At the r2SCAN on r2SCAN+rVV10 geometries level, a C atom (bonded to 2 C and F) of intact adsorbed hexafluorobutadiene on bare β-Si3N4 (0001) surface (surface concentration Γ = 0.67 nm⁻²) (remark: the surface is metastable, as it has a lower form; at best metastable, as a reacted form is lower; less sure, as electrons probably drifted into a level that the hole pulls down) shows a C Bader charge (core-hole state, incl. hole charge) of -0.66 e and a core-hole-induced increase in the adsorbate's Bader electron count (overestimates CT) of 0.51.